## acetone adsorbed on amorphous SiO2 with 4.1 OH per nm², associative (non-dissociative) adsorption at 0.69 nm⁻²
r²SCAN+rVV10 results
remark: one small patch, and a learned potential made the glass; the surface is metastable, as it has a lower form; at best metastable, as a reacted form is lower in r2SCAN+rVV10
distortion energy of the surface on adsorption: 0.22 eV
adsorbate preparation energy: 0.02 eV
ΔE_int of the deformed adsorbate and slab: -1.41 eV
nonlocal dispersion contribution to the adsorption energy: -0.27 eV